* lithium tantalate (LiTaO₃) (space group #161), LiNbO₃-type crystal, [11̄00] shear loading on (112̄0), cell otherwise free to relax: DFT (PBEsol) (remark: the same calculation in r2SCAN missed its lab check; in r2SCAN an instability sets in before the peak) ideal shear strength (first peak of the true stress) 11.5 GPa
* hafnia (HfO₂) (space group #14), monoclinic baddeleyite phase, a < b < c, β = 100°, sheared on the (011) plane in the [100] direction, other stresses relaxed to zero: HSE06 on r²SCAN geometries (remark: the same calculation in r2SCAN missed its lab check; the functionals may not fail in the same way) ideal shear strength (estimated at r2SCAN's peak strain) 9.85 GPa
* magnesia (MgO) (space group #225), fully relaxed (111)[112̄] shear deformation: RPBE (remark: the same calculation in r2SCAN missed its lab check; in r2SCAN an instability sets in before the peak) ideal shear strength (first peak of the true stress) 22.5 GPa
* aluminum nitride (AlN) (space group #186), wurtzite phase, sheared on the (0001) plane in the [11̄00] direction at a fixed pressure of −2 GPa, remaining stresses relaxed, stress and strain measured from the hydrostatically loaded crystal: HSE06 on r²SCAN geometries (remark: not checked against measurements) ideal shear strength (estimated at r2SCAN's peak strain) 21.9 GPa
* C (space group P63/mmc), graphitic structure, in shear on (0001) along [2-1-10], other stresses relaxed: rev-vdW-DF2 (remark: the same calculation in r2SCAN+rVV10 missed its lab check; so low a stress is rough, and there may be a later peak) ideal shear strength (first peak of the true stress) 0.25 GPa
* Cu (space group Fm-3m), in shear on (001) along [100], other stresses relaxed: r2SCAN meta-GGA (remark: this method missed its lab check) ideal shear strength (first peak of the true stress) 7.04 GPa, ratio of the ideal strength to the shear modulus 0.077
* silicon carbide (SiC) (space group #186), 4H, (112̄0)[0001] shear, all other stress components relaxed: HSE06 on r²SCAN geometries (remark: the same calculation in r2SCAN missed its lab check; in r2SCAN an instability sets in before the peak) ideal shear strength (estimated at r2SCAN's peak strain) 47.4 GPa
* indium(III) phosphide (InP) (space group #216), [112̄] shear on (111) at fixed hydrostatic p = 4 GPa, other σ_ij relaxed, σ and ε taken with respect to the unsheared state at p: DFT (PBEsol) (remark: not checked against measurements) ideal shear strength (first peak of the true stress) 3.25 GPa, engineering shear strain at the peak stress 28 %
* nickel monoaluminide (NiAl) (space group #221), fully relaxed (110)[001] shear deformation: RPBE (remark: the same calculation in r2SCAN missed its lab check; in r2SCAN an instability sets in before the peak) ideal shear strength (first peak of the true stress) 14.7 GPa
* silicon (Si) (space group #227), ordered alloy with C substituting for 1 of 16 Si atoms, charge-neutral Si₁₅C cell with F4̄3m symmetry, sheared on the (111) plane in the [112̄] direction, remaining stresses relaxed to zero: HSE06 on r²SCAN geometries (remark: not checked against measurements; a rough estimate, from a coarse k-mesh; earlier instabilities weren't tested) ideal shear strength (estimated at r2SCAN's peak strain) 9.34 GPa
* iridium (Ir) (space group #225), (111)[112̄] shear superimposed on a constant hydrostatic tensile stress of 2 GPa, other stress components relaxed, stress and strain relative to the hydrostatic state: r2SCAN meta-GGA (remark: not checked against measurements; in r2SCAN an instability sets in before the peak) ideal shear strength (first peak of the true stress) 19.7 GPa, engineering shear strain at the peak stress 15 %
* gallium(III) nitride (GaN) (space group #186), ordered alloy with Sc substituting for 1 of 2 Ga atoms, wurtzite-type, uncharged GaScN₂ cell with P3m1 symmetry, Sc ordered into full (0001) monolayers, shear plane (101̄0), shear direction [1̄21̄0], stress-free in all other components: r2SCAN meta-GGA (remark: not checked against measurements; earlier instabilities weren't tested) ideal shear strength (first peak of the true stress) 8.26 GPa, engineering shear strain at the peak stress 17.5 %, change in the ideal shear strength from the pure host's -60.1 %
* ruthenium metal (Ru) (space group #194), [11̄00] shear on (0001) at fixed hydrostatic p = 4 GPa, other σ_ij relaxed, σ and ε taken with respect to the unsheared state at p: DFT (PBEsol) (remark: not checked against measurements) ideal shear strength (first peak of the true stress) 19.2 GPa, engineering shear strain at the peak stress 12.2 %
* germanium (Ge) (space group #227), fully relaxed (001)[110] shear deformation: r2SCAN meta-GGA (remark: this method missed its lab check) ideal shear strength (first peak of the true stress) 11.4 GPa, ratio of the ideal strength to the shear modulus 0.170
* molybdenum disilicide (MoSi₂) (space group #139), C11b structure, (011)[100] shear, all other stress components relaxed: DFT (PBEsol) (remark: the same calculation in r2SCAN missed its lab check; in r2SCAN an instability sets in before the peak) ideal shear strength (first peak of the true stress) 27.6 GPa
* Ga2O3 (space group C2/m), β-gallia-type structure, axes b < c < a, β = 104°, in shear on (001) along [010], other stresses relaxed: r2SCAN meta-GGA (remark: this method missed its lab check) ideal shear strength (first peak of the true stress) 3.84 GPa, ratio of the ideal strength to the shear modulus 0.075